Simulation summary

r²SCAN on HSE06 geometries run on monoclinic hafnia (No. 14), nearest-neighbor Sc_Hf–Sc_Hf pair, charge -1, spin 1/2, about C1 symmetry, nucleus: O with 3 Hf at 2.04 to 2.18 Å, 2.71 Å from the atom with the most spin (remark: this charge is never the stable one; in a test radical the isotropic part was over 25% off the all-electron value) finished: a_iso(¹⁷O) = -13.6 MHz, axial component of the ¹⁷O hyperfine tensor, (A∥ − A_iso)/2 = -10.7 MHz
DFT-HSE06 run on corundum (aluminum oxide), point defect Ta_Al, charge -3, spin 1/2, about C1 symmetry, nucleus: O with 3 Al at 1.75 to 1.89 Å and 1 Ta at 2.10 Å, 2.1 Å from the atom with the most spin (remark: this charge is never the stable one) finished: a_iso(¹⁷O) = -1.05 MHz, axial component of the ¹⁷O hyperfine tensor, (A∥ − A_iso)/2 = -7.54 MHz, eQV_zz/h at the ¹⁷O nucleus = 2.61 MHz, asymmetry of the EFG tensor = 0.30, spin density integrated over the atom's Voronoi cell = 0.065 electrons, atomic p spin population ρp (PAW sphere) = 0.026 electrons